Calculated properties

[AM05] Cu3Zn (P63/mmc), (0001) surface, 8.4 Å film: work function φ = 4.6 eV
[HSE06] Cu3Mg3Ca (P63/m), (0001) surface, 6.3-Å-thick slab: work function φ = 3.6 eV
[GAM] Hf3Mn2Ir (P4/mmm), (101) surface, 12.0 Å film: work function φ = 3.4 eV
[PBEsol] ZnNiY2, (110)-cut slab, thickness ~10 Å, Lu replacing the outermost Y atoms: mean distance to the closest neighbouring atom = 2.719 angstrom, thickness between the outermost atoms = 7.213 angstrom, nearest-neighbor distance between a substituted site and the rest of the film = 2.650 angstrom
[DD-RSH-CAM] ordered K0.4Li0.6Br (C2/m), neutral interstitial F, supercell size: 30 atoms: calculated width of the largest electronic gap close to EF = 3.945 eV, calculated energy separation between the highest filled and lowest empty states = 3.603 eV, total spin magnetic moment of the cell = 1 Bohr magnetons, max. atomic spin moment ms = 0.378 Bohr magnetons
[PET-MAD-S 1.6 (machine-learned potential)] Fr2TeS2 (Cmc21): volume = 39 Å³ per atom
[r2SCAN] cubic BP, Cd at the B position, 1 of 27 replaced (remark: doubtful): total spin magnetic moment of the cell = 0.407 Bohr magnetons, max. atomic spin moment ms = 0.024 Bohr magnetons
[rev-vdW-DF2] W3Ta3C2N4 (P3m1): density of states within about 0.4 eV of the Fermi energy = 0.183 states/eV per atom